Calculated properties

| Compound | Space group | System | Method | Remark | Result |
|---|---|---|---|---|---|
| zinc cadmium phosphide Zn3CdP8 | No. 21 | - | PET-OMAD-S (machine-learned potential) | - | bulk modulus 58 GPa |
| half-Heusler YPdSb | No. 216 | neutral antimony vacancy, 24-atom cell, from the pure elements | LAK | doubtful: it includes the strain energy of another functional's geometry | energy of formation 3.82 eV |
| Hf3As2S3 | P-62m | (10-10) surface, 18.5 Å film | DFT-PBEsol | - | workfunction 4.34 eV |
| manganese palladium telluride MnPdTe2 | No. 164 | - | DFT (LDA) | - | density of electronic states g(E) within roughly 0.2 eV on either side of the Fermi level 0.656 states/eV per atom; spin polarisation near the Fermi level -6.91 %; max. atomic spin moment ms 3.287 μ_B |